Computed values

| compound | symmetry | theory | net magnetization [μ_B/atom] |
|---|---|---|---|
| rhombohedral RhOsBa2O6 | R-3, no. 148 | PBEsol | 0.26 |
| tetragonal Ni4PdCo | P4mm, no. 99 | LDA | 0.73 |